r2SCAN gives Hg2PbSe6Zn3 [Pmm2] a conduction-band effective mass of 0.13 m_e.